Formula	Symmetry	Functional	Result
Ag₂AlSbTe₄	I4̄	r²SCAN+rVV10	silver 4d occupation number per atom 9.9; centroid of the occupied Ag 4d PDOS (E_VBM = 0) -4.26 eV; aluminum 3p occupation number per atom 1.8; antimony 5s occupation number per atom 2.0; centroid of the occupied Sb 5s PDOS (E_VBM = 0) -9.19 eV; antimony 5p occupation number per atom 2.7
Sc₃Ru	Immm	r2SCAN meta-GGA	scandium 3d occupation number per atom 1.8; E_F-referenced center of mass of the occupied Sc 3d partial DOS -1.33 eV; ruthenium 4d occupation number per atom 7.6; E_F-referenced center of mass of the occupied Ru 4d partial DOS -2.06 eV
TiOsSi	Ima2	r2SCAN meta-GGA	titanium 3d occupation number per atom 2.9; E_F-referenced center of mass of the occupied Ti 3d partial DOS -2.54 eV; osmium 5d occupation number per atom 7.2; E_F-referenced center of mass of the occupied Os 5d partial DOS -3.29 eV; silicon 3p occupation number per atom 3.0; E_F-referenced center of mass of the occupied Si 3p partial DOS -4.29 eV
Cs₂PtI₂Cl₄	I4/mmm	r²SCAN+rVV10	cesium 5p occupation number per atom 6.0; centroid of the occupied Cs 5p PDOS (E_VBM = 0) -7.38 eV; platinum 5d occupation number per atom 8.4; centroid of the occupied Pt 5d PDOS (E_VBM = 0) -2.91 eV; iodine 5p occupation number per atom 5.1; centroid of the occupied I 5p PDOS (E_VBM = 0) -1.75 eV
Tl₃Ce₃InS₈	R3̄m	r²SCAN+rVV10	indium 5s occupation number per atom 0.9; E_F-referenced center of mass of the occupied In 5s partial DOS -6.39 eV; indium 5p occupation number per atom 1.5; sulfur 3p occupation number per atom 4.6; E_F-referenced center of mass of the occupied S 3p partial DOS -2.57 eV
Sr₂Pt₃AgBi₄	P4̄m2	r²SCAN+rVV10	platinum 5d occupation number per atom 9.2; E_F-referenced center of mass of the occupied Pt 5d partial DOS -3.14 eV; silver 4d occupation number per atom 9.8; E_F-referenced center of mass of the occupied Ag 4d partial DOS -5.16 eV; bismuth 6s occupation number per atom 1.8; E_F-referenced center of mass of the occupied Bi 6s partial DOS -11.27 eV
Ir₂NbGa	P4/mmm	r2SCAN meta-GGA	gallium 4p occupation number per atom 2.3; E_F-referenced center of mass of the occupied Ga 4p partial DOS -4.90 eV
Ba₄Pd₂Si₂₁	Ama2	r2SCAN meta-GGA	barium 5p occupation number per atom 6.0; E_F-referenced center of mass of the occupied Ba 5p partial DOS -14.21 eV; palladium 4d occupation number per atom 9.3; E_F-referenced center of mass of the occupied Pd 4d partial DOS -3.61 eV; silicon 3p occupation number per atom 2.9; E_F-referenced center of mass of the occupied Si 3p partial DOS -4.04 eV
La₃PdZn₂	P4/mmm	r2SCAN meta-GGA	zinc 3d occupation number per atom 9.9; E_F-referenced center of mass of the occupied Zn 3d partial DOS -7.15 eV
YTi₂Ga₄	I4/mmm	r2SCAN meta-GGA	gallium 4p occupation number per atom 2.3; E_F-referenced center of mass of the occupied Ga 4p partial DOS -3.03 eV
La₂AgAu₄Ga₃	P4̄m2	r2SCAN meta-GGA	gold 5d occupation number per atom 9.6; E_F-referenced center of mass of the occupied Au 5d partial DOS -5.01 eV; gallium 4s occupation number per atom 1.3; E_F-referenced center of mass of the occupied Ga 4s partial DOS -6.50 eV; gallium 4p occupation number per atom 2.4; E_F-referenced center of mass of the occupied Ga 4p partial DOS -2.90 eV
RbNa3Ga4Se6	C2/m	r²SCAN+rVV10	rubidium 4p occupation number per atom 6.0; centroid of the occupied Rb 4p PDOS (E_VBM = 0) -10.79 eV; gallium 4s occupation number per atom 1.1; centroid of the occupied Ga 4s PDOS (E_VBM = 0) -6.51 eV; gallium 4p occupation number per atom 1.8; selenium 4p occupation number per atom 4.8
Na₄HgPt₃O₈	C2/m	r2SCAN meta-GGA	mercury 5d occupation number per atom 9.9; centroid of the occupied Hg 5d PDOS (E_VBM = 0) -6.25 eV; platinum 5d occupation number per atom 7.9; centroid of the occupied Pt 5d PDOS (E_VBM = 0) -3.30 eV; oxygen 2p occupation number per atom 5.0; centroid of the occupied O 2p PDOS (E_VBM = 0) -3.85 eV
CuPO4	P21/c	r2SCAN meta-GGA	copper 3d occupation number per atom 9.0; centroid of the occupied Cu 3d PDOS (E_VBM = 0) -2.75 eV; phosphorus 3p occupation number per atom 1.0; centroid of the occupied P 3p PDOS (E_VBM = 0) -5.40 eV; oxygen 2p occupation number per atom 5.0; centroid of the occupied O 2p PDOS (E_VBM = 0) -3.27 eV
Ba₃La₂Ti₂Nb₂O₁₅	P3̄m1	r2SCAN meta-GGA	barium 5p occupation number per atom 5.9; centroid of the occupied Ba 5p PDOS (E_VBM = 0) -10.24 eV; lanthanum 5d occupation number per atom 1.1; centroid of the occupied La 5d PDOS (E_VBM = 0) -2.61 eV; lanthanum 4f occupation number per atom 0.2; centroid of the occupied La 4f PDOS (E_VBM = 0) -1.61 eV
KYbPS4	Pnma	r²SCAN+rVV10	potassium 3p occupation number per atom 6.0; centroid of the occupied K 3p PDOS (E_VBM = 0) -15.70 eV; ytterbium 5d occupation number per atom 1.4; ytterbium 4f occupation number per atom 13.9; centroid of the occupied Yb 4f PDOS (E_VBM = 0) -0.09 eV; phosphorus 3p occupation number per atom 2.8
BaLa₂Ta₂N₆	I4/mmm	r2SCAN meta-GGA	tantalum 5d occupation number per atom 2.7; E_F-referenced center of mass of the occupied Ta 5d partial DOS -3.80 eV; nitrogen 2p occupation number per atom 4.1; E_F-referenced center of mass of the occupied N 2p partial DOS -2.84 eV
CsPdGaF₆	P312	r2SCAN meta-GGA	gallium 4p occupation number per atom 0.5; centroid of the occupied Ga 4p PDOS (E_VBM = 0) -4.66 eV; fluorine 2p occupation number per atom 5.6; centroid of the occupied F 2p PDOS (E_VBM = 0) -3.35 eV
Ca₂InVO₆	P2₁/c	r2SCAN meta-GGA	oxygen 2p occupation number per atom 5.0; centroid of the occupied O 2p PDOS (E_VBM = 0) -1.79 eV
MgMnV₂O₆	C2/c	r²SCAN+U	manganese 3d occupation number per atom 5.1; centroid of the occupied Mn 3d PDOS (E_VBM = 0) -3.48 eV; vanadium 3d occupation number per atom 3.0; centroid of the occupied V 3d PDOS (E_VBM = 0) -4.12 eV; oxygen 2p occupation number per atom 5.0; centroid of the occupied O 2p PDOS (E_VBM = 0) -4.75 eV
Mg2PdAu	P4/mmm	r2SCAN meta-GGA	palladium 4d occupation number per atom 9.7; E_F-referenced center of mass of the occupied Pd 4d partial DOS -3.11 eV; gold 5d occupation number per atom 9.8; E_F-referenced center of mass of the occupied Au 5d partial DOS -5.14 eV
WFe₂Pt₃	P4/mmm	r2SCAN meta-GGA	tungsten 5d occupation number per atom 4.9; E_F-referenced center of mass of the occupied W 5d partial DOS -3.32 eV; iron 3d occupation number per atom 6.5; E_F-referenced center of mass of the occupied Fe 3d partial DOS -3.40 eV; platinum 5d occupation number per atom 8.9; E_F-referenced center of mass of the occupied Pt 5d partial DOS -4.21 eV
LaAlSn	I4₁md	r2SCAN meta-GGA	tin 5s occupation number per atom 1.2; E_F-referenced center of mass of the occupied Sn 5s partial DOS -8.58 eV; tin 5p occupation number per atom 2.9; E_F-referenced center of mass of the occupied Sn 5p partial DOS -3.13 eV
ZrRh₂IrB	P4/mmm	r2SCAN meta-GGA	zirconium 4d occupation number per atom 2.7; E_F-referenced center of mass of the occupied Zr 4d partial DOS -3.68 eV; rhodium 4d occupation number per atom 8.3; E_F-referenced center of mass of the occupied Rh 4d partial DOS -3.45 eV; iridium 5d occupation number per atom 8.0; E_F-referenced center of mass of the occupied Ir 5d partial DOS -3.81 eV
ScPtGaGe	C2/m	r2SCAN meta-GGA	gallium 4p occupation number per atom 2.3; E_F-referenced center of mass of the occupied Ga 4p partial DOS -4.09 eV; germanium 4s occupation number per atom 1.4; E_F-referenced center of mass of the occupied Ge 4s partial DOS -9.71 eV; germanium 4p occupation number per atom 2.9; E_F-referenced center of mass of the occupied Ge 4p partial DOS -4.46 eV
Mg₆AgZn₂	P3̄m1	r2SCAN meta-GGA	silver 4d occupation number per atom 9.9; E_F-referenced center of mass of the occupied Ag 4d partial DOS -5.56 eV; zinc 3d occupation number per atom 10; E_F-referenced center of mass of the occupied Zn 3d partial DOS -7.62 eV
C₁₆H₁₁N₃	P1̄	r²SCAN+rVV10	carbon 2p occupation number per atom 2.8; centroid of the occupied C 2p PDOS (E_VBM = 0) -5.33 eV; hydrogen 1s occupation number per atom 0.7; centroid of the occupied H 1s PDOS (E_VBM = 0) -6.50 eV; nitrogen 2p occupation number per atom 3.3; centroid of the occupied N 2p PDOS (E_VBM = 0) -5.04 eV
Eu(HF)(BF₄)₂F	P2₁/m	r2SCAN meta-GGA	hydrogen 1s occupation number per atom 0.3; centroid of the occupied H 1s PDOS (E_VBM = 0) -6.37 eV; fluorine 2p occupation number per atom 5.5; centroid of the occupied F 2p PDOS (E_VBM = 0) -2.76 eV
C₂₆H₃₂F₂S₂	P1̄	r²SCAN+rVV10	fluorine 2p occupation number per atom 5.2; centroid of the occupied F 2p PDOS (E_VBM = 0) -6.71 eV
Pt₂NiGe	Fmmm	r2SCAN meta-GGA	germanium 4p occupation number per atom 2.7; E_F-referenced center of mass of the occupied Ge 4p partial DOS -5.42 eV
Tl₄Ru₂OCl₁₀	I4/mmm	r²SCAN+rVV10	thallium 6s occupation number per atom 2.0; centroid of the occupied Tl 6s PDOS (E_VBM = 0) -3.70 eV; thallium 6p occupation number per atom 0.5; centroid of the occupied Tl 6p PDOS (E_VBM = 0) -3.29 eV; ruthenium 4d occupation number per atom 6.2; centroid of the occupied Ru 4d PDOS (E_VBM = 0) -3.55 eV
Nb6C3N	R3	r2SCAN meta-GGA	niobium 4d occupation number per atom 3.9; E_F-referenced center of mass of the occupied Nb 4d partial DOS -3.10 eV; carbon 2p occupation number per atom 3.2; E_F-referenced center of mass of the occupied C 2p partial DOS -4.27 eV; nitrogen 2p occupation number per atom 4.0; E_F-referenced center of mass of the occupied N 2p partial DOS -5.80 eV